Task: estimate the r2SCAN result for monoclinic Bi2PdZrO6 (space group C2, no. 5).
Answer: average Bader volume per Bi atom 18.3 Å3, average Bader volume per Pd atom 16.3 Å3, average Bader volume per Zr atom 10.2 Å3 and average Bader volume per O atom 13.1 Å3

Task: estimate the r²SCAN+rVV10 result for monoclinic Rb5H4At (space group C2/m, no. 12).
Answer: electron DOS mass mde 1.2 m₀, effective density of states in the conduction band at 300 K 3.1e+19 cm⁻³, energy separation to the next conduction band 0.45 eV, hole eff. mass 3.0 m₀, valence band DOS mass 3.7 m₀ and effective density of states at the valence band edge at 300 K 1.8e+20 cm⁻³